PBEsol predicts that a (1 0 1)-oriented beta-BaZn2As2 surface (I4/mmm, no. 139) (t_film = 3.9 Å) has an ionization energy of 4.01 eV. Experiment gives SnO (P4/nmm) an ionisation energy of 4.65 eV (film, p-type, measured in air, photoelectron spectroscopy in air). LDA gives a freestanding sheet of α-SnO (P4/nmm, no. 129) (1L) an ionization energy of 5.47 eV. HSE06 gives antimony on a lattice site in a sheet of P (+0.8% in-plane biaxial strain, 12.5% Sb doping) (remark: doubtful) an ionization energy of 5.12 eV. As measured, SiO2 (amorphous) has an ionisation energy of 9.4 eV. PW91 gives the (0 0 1) facet of low cristobalite (SiO2) (t_film = 8.9 Å) an ionization energy of 8.22 eV.